First-principles data

DFT-r2SCAN run on Sc₂Te₃ [C2/c, no. 15] finished: total magnetic moment per atom = 0.00 μ_B/atom